We ran DD-RSH-CAM on Ag on Zn's site in MgZnO2 (Pmc21) (an ordered alloy) (remark: less sure for a partly filled d or f shell; the host's gap may be too wide; this method missed its lab check) and found that its donor level (+/0) above Ev is 1.79 eV, its donor level (+/0) below Ec is 3.94 eV, its acceptor level (0/−) above Ev is 2.88 eV and its acceptor level (0/−) below Ec is 2.85 eV.

When substitutional Pt on the In site in ordered In0.75Al0.25As (P-43m) (an ordered alloy) is calculated with r²SCAN+rVV10 with HSE06 band edges (remark: spin-orbit coupling matters here, and is left out; less sure for a partly filled d or f shell), the donor level (+/0) above Ev is 0.28 eV, the donor level (+/0) below Ec is 0.75 eV, the acceptor level (0/−) above Ev is 0.70 eV and the acceptor level (0/−) below Ec is 0.34 eV.

We ran r2SCAN on a vacant O site in rutile GeO2 (P4_2/mnm) (net spin 1 μB at charge +1 and 0 μB at charge 0) (remark: one charge is never the lowest (negative U); this method missed its lab check) and found that its donor level (+/0) above Ev is 1.58 eV and its donor level (+/0) below Ec is 0.93 eV.

We ran r2SCAN on Hf on Si's site next to a vacancy of N in β-Si3N4 (P63/m) (on the N site with 3 Si neighbours at a mean 1.74 Å, net spin 0 μB at charge -1 and 1 μB at charge -2, in a metastable form at charge -1) (remark: this method missed its lab check) and found that its double acceptor level (−/2−) above Ev is 3.91 eV and its double acceptor level (−/2−) below Ec is 1.08 eV.

We ran HSE06 on the H-vacancy pair (H(i)–Va(Si)) in 4H-SiC (in its lowest form at each charge) (remark: the spin is unsure; its two charges lie on unlike sites or axes; not checked against measurements) and found that its double acceptor level (−/2−) above Ev is 2.30 eV, its shift per unit pressure of the (-1/-2) defect level measured from the valence band edge, ET − EV is 6 meV/GPa and its shift per unit pressure of the (-1/-2) trap depth measured from the conduction band edge, EC − ET is -4 meV/GPa.

When the O-Cd pair (O(P)–Cd(Ga)) in zinc-blende GaP (in its lowest form at each charge) is calculated with r2SCAN (remark: not checked against measurements), the transition level (0/2−) above Ev is 1.55 eV, the shift per unit pressure of the (0/-2) defect level measured from the valence band edge, ET − EV is 12 meV/GPa and the shift per unit pressure of the (0/-2) trap depth measured from the conduction band edge, EC − ET is -31 meV/GPa.

When S on As's site next to a vacancy of As in zinc-blende GaAs (F-43m) (net spin 0 μB at charge 0 and 1 μB at charge -1) is calculated with HSE06 (remark: the same atoms are lower as another defect; it has rearranged away from the named sites), the acceptor level (0/−) above Ev is 0.87 eV and the acceptor level (0/−) below Ec is 0.47 eV.

When interstitial Mo in Ge4Se3S (P-1) (an ordered alloy) is calculated with r²SCAN+rVV10 with HSE06 band edges (remark: a lower state may be missing; less sure for a partly filled d or f shell), the triple donor level (3+/2+) above Ev is 0.46 eV, the triple donor level (3+/2+) below Ec is 1.00 eV, the transition level (2+/0) above Ev is 0.60 eV, the transition level (2+/0) below Ec is 0.86 eV, the transition level (0/2−) above Ev is 1.03 eV and the transition level (0/2−) below Ec is 0.43 eV.